DFT results

Hf<sub>x</sub>Mo<sub>1−x</sub>O<sub>2</sub> (x = 0.75) (space group #14), chemically disordered alloy by r2SCAN -> mean first-shell distance R for Hf–O pairs 2.14 Å, mean first-shell distance R for Mo–O pairs 2.11 Å
tetragonal AlGaSrS<sub>4</sub> (space group #125), F<sub>S</sub>, defect formation energy minimized over growth conditions by r²SCAN with HSE06 band edges -> formation energy at the VBM for charge state +1 -1.08 eV, formation energy at the VBM for charge state 0 1.72 eV, formation energy at the VBM for charge state -1 4.61 eV
Zr6Pb2O (space group P4/mnc), (001) surface, ending in Zr4O over Zr2Pb2 and, on the other side, ending in Zr2Pb2 over Zr4O by r2SCAN -> mean specific surface energy 1.35 J/m^2, mean surface stress (f<sub>xx</sub> + f<sub>yy</sub>)/2 (tension positive) 0.8 N/m
diamond-cubic germanium, Br hopping between interstitial positions, 1+ charge state by r2SCAN -> energy barrier for three-dimensional migration 1.66 eV
hexagonal Mg<sub>6</sub>Sc<sub>2</sub>Y (11-20) (space group #191), 3 Mg termination above YSc<sub>2</sub> by r2SCAN -> surface energy per unit area 1.04 J/m^2
Y3CuSnS7 (space group P63), (11-20) surface, ending in Y over Y and 2 S, from the bulk band edges by HSE06 -> conduction band minimum below the vacuum level 2.24 eV
beta-carborundum, N<sub>C</sub>-N<sub>C</sub> associate by HSE06 -> total magnetic moment in charge state +2 0 μ_B
Ca2SiS4 (space group Pnma), (100) surface, ending in Ca over 2 S, from the bulk band edges by HSE06 -> conduction band minimum below the vacuum level 2.87 eV